With DFT (r2SCAN), we obtain for Hf2CuAg [P4mm] an elastic constant C11 of 183 GPa, an elastic constant C12 of 96.3 GPa, an elastic constant C13 of 111 GPa, an elastic constant C33 of 175 GPa, an elastic constant C44 of 70.5 GPa and an elastic constant C66 of 79.1 GPa.

Calculations on KLiPtCl6 [P312] with r²SCAN+rVV10 yield an electron effective mass in the ab plane of 7.5 mₑ and an electron effective mass along the c axis of 4.4 mₑ.

Calculations on Sc4Mg3Co2 [P2/m] with DFT (r2SCAN) yield a V/N of 20.5 Å³ per atom.

Calculations on MoO(P2O7) [C2/m] with r²SCAN+rVV10 yield an electron effective mass of 1.30 mₑ.

With r²SCAN+rVV10, we obtain for Y3As2Te [P-3m1] a ρλ along the worst axis of 74.6 ×10⁻¹⁶ Ω m².

Calculations on Ba2SrO3 [P-3m1] with GW (G₀W₀@r²SCAN) yield a theoretical bandgap energy of 4.33 eV.

With r²SCAN+rVV10, we obtain for Na4Y3NpSe8 [R-3m] a splitting between the top valence band and the next same-spin band of 0.05 eV.

With DFT (r2SCAN), we obtain for ordered In0.5Ga0.5F3 [P-31c] an elastic constant C11 of 69.5 GPa, an elastic constant C12 of 17.5 GPa, an elastic constant C13 of 35.8 GPa, an elastic constant C33 of 115 GPa, an elastic constant C44 of 56.5 GPa and an elastic constant C15 of -10.7 GPa.

With DFT (r2SCAN), we obtain for LiHfAu [P4/nmm] a mean atoms-in-molecules (AIM) basin volume for Li of 3.7 Å^3, a mean atoms-in-molecules (AIM) basin volume for Hf of 16.9 Å^3 and a mean atoms-in-molecules (AIM) basin volume for Au of 32.0 Å^3.

With DFT (r2SCAN), we obtain for Na2La2PtO6 [C2] an E_above_hull of 2 meV atom⁻¹, an E_coh per atom of 5.38 eV/atom, a calculated density of 6.88 g/cc and a formation energy E_f calculated with spin–orbit coupling (SOC) of -2.408 eV/atom.

With DFT (r2SCAN), we obtain for EuMn2P2 [P-3m1] a real part of the dielectric function at 633 nm of 8.1 and an imaginary permittivity ε″ at 633 nm of 8.6.

Calculations on Mg2Ag2Au5 [P-1] with DFT (r2SCAN) yield an absorptive part of the interband relative permittivity at 0.5 eV of 95, an absorptive part of the interband relative permittivity at 0.75 eV of 57, an absorptive part of the interband relative permittivity at 1 eV of 42, an absorptive part of the interband relative permittivity at 1.25 eV of 20, an absorptive part of the interband relative permittivity at 1.5 eV of 11 and an absorptive part of the interband relative permittivity at 2 eV of 6.4.